cubic PbCu₆O₈ (space group Fm3̄m) by DFT-r2SCAN -> E_form -0.80 eV/atom
Li5Te2Br (space group R3m) by HSEsol -> E_form -1.25 eV/atom